Simulation summary

W2CoPt [I4/mmm, #139], (100)-oriented surface, 3.8 Å film; GGA-PBEsol; density of states within about 0.2 eV of the Fermi energy: 1.021 states/eV per atom
Pt6Ga8Ge [R-3, #148], (0001)-oriented surface, 10.5 Å film; r²SCAN; workfunction: 4.3 eV
ScHf4Zn5 [P4/mmm], (110) surface, 6.9 Å film; GGA-PBEsol; density of states within about 0.2 eV of the Fermi energy: 1.030 states/eV per atom
HgZn2SSe2 [Cm, #8]; WC; me*: 0.06 mₑ
TaNb6 [I4/mmm, #139], neutral tantalum on the niobium site (site 2 of 3), 35-atom cell, Ta-rich; GGA-PBEsol; energy of formation: 0.0 eV
CsNbCl6 (cesium hexachloroniobate(V)) [R-3m, #166], tantalum replacing niobium, 1 in 4; PBE0; calculated largest spacing between adjacent energy levels near the Fermi level: 3.986 eV; calculated highest occupied to lowest unoccupied eigenvalue gap: 3.986 eV
Ga6Sn [P4/nbm, #125], (100)-oriented surface, 8.6 Å film; WC; workfunction: 4.1 eV
CrB-type YSi [Cmcm], (001) surface, 5.7 Å film; r2SCAN+D3(BJ)-ATM; workfunction: 3.1 eV
Ge8SSe2Te5 [Pm], neutral S-on-Se antisite (6-fold site), 32-atom cell, from the pure elements; PET-OMat-S (machine-learned potential); energy of formation: 0.1 eV
ordered Sn0.25Si0.25Ge0.5 [Pmm2, #25], neutral tin on the silicon site (site 3 of 3), 32-atom cell; optPBE-vdW (remark: doubtful: the k-points may have missed a band edge, or a crossing of bands); calculated highest occupied to lowest unoccupied eigenvalue gap: 0.122 eV
HfRh4Ga3 [P4/mmm, #123]; r²SCAN; density of states within about 0.4 eV of the Fermi energy: 0.341 states/eV per atom
Sc4Ni2ZnGa [R-3m], (10-10) surface, 6.6 Å film; r²SCAN; density of states within about 0.2 eV of the Fermi energy: 0.673 states/eV per atom
Y3PdIn5 [P-62m, #189]; PBEsol+DMFT; largest paramagnetic-state d-shell local moment at long times: 0.015 Bohr magnetons; maximum instantaneous local moment of a d shell: 0.738 Bohr magnetons; mass enhancement m*/m: 1.001
SrNiO3 (strontium nickelate) [Pnma, #62], (001)-oriented surface, 5.3 Å film; HSE; electron affinity χ: 5.0 eV
anorpiment (arsenic(III) sulfide), bromine replacing sulfur (site 5 of 6), 1 in 24; r2SCAN+D3(BJ); ΔE_sub: 0.4 eV
YPd7Si2 [I4/mmm]; SevenNet-l3i5 (machine-learned potential); volume per atom: 17 Å³ per atom
BaMgAsH [P3m1], (11-20) surface, 9.0 Å film; GGA-PBEsol; calculated bandgap: 1.6 eV
Li5AgCu [Imm2, #44]; HSE; density of states within about 0.4 eV of the Fermi energy: 0.316 states/eV per atom
Y2IrNiAl [Imm2, #44], neutral iridium-site vacancy, 30-atom cell, from the pure elements; HSE (remark: doubtful: it includes the strain energy of another functional's geometry); energy of formation: 2.9 eV
Fr2AgInCl6 [Fm-3m], neutral Cl vacancy, 40-atom cell, from the pure elements; HSE (remark: doubtful: it includes the strain energy of another functional's geometry); energy of formation: 2.7 eV
V5MnRu4 [P4/mmm, #123], (110)-oriented surface, 8.3 Å film; SevenNet-0 (machine-learned potential); E_surf: 2.0 J/m^2
La2CoNiO5 [P-1, #2]; N12 (remark: doubtful: it includes the strain energy of another functional's geometry); enthalpy of mixing ΔH_mix from the C2/c end members La2Ni2O5 and La2Co2O5: -3.838 meV atom⁻¹
Ba2UCu2S5 [C2/m, #12], neutral copper-site vacancy, 30-atom cell; HSE; calculated highest occupied to lowest unoccupied eigenvalue gap: 0.510 eV; total spin moment per cell: 5 Bohr magnetons; maximum local spin moment: 1.807 Bohr magnetons
Zr4Co3NiGe4 [I-42m, #121]; mBEEF (remark: doubtful: it includes the strain energy of another functional's geometry); formation energy from the elements: -0.8 eV/atom
Co2NiCuAl4 [Amm2, #38], neutral copper-site vacancy, 32-atom cell; HSEsol; density of states within about 0.4 eV of the Fermi energy: 0.280 states/eV per atom
RbLiPbCl6 [P312], (11-20) surface, 13.2 Å film; HSE; calculated Eg (direct): 1.474 eV
Heusler MnCo2Ge, cadmium replacing manganese, 25% Cd; rVV10; density of states within about 0.4 eV of the Fermi energy: 0.471 states/eV per atom; electron spin polarization in an energy window around EF: 49.92 %; total spin moment per cell: 15.01 Bohr magnetons; maximum local spin moment: 2.780 Bohr magnetons
ZrPtZnIn [F-43m, #216], (110)-oriented surface, 4.6 Å film; r²SCAN; average nearest-neighbor distance: 2.764 Å; slab thickness between the outermost nuclei: 3.502 Å; shortest interatomic distance: 2.650 Å
Pt3Ge2 [Cmcm, #63], rhenium replacing platinum (10-fold site), 1 in 18; GGA-PBEsol; density of states within about 0.4 eV of the Fermi energy: 0.431 states/eV per atom
YPd2Sb, film with its surfaces parallel to the (11-20) planes, about 11 Å thick (on the ordered crystal's own axes), with Ag for the outermost Pd; GGA-PBEsol; density of states within about 0.2 eV of the Fermi energy: 0.502 states/eV per atom
Be2CuGaS4 [I-42m, #121]; HSE; hole effective mass (harmonic mean over directions): 0.550 mₑ
Au3In3BiSb2 [P3m1]; PET-MAD-S 1.6 (machine-learned potential); volume per atom: 26 Å³ per atom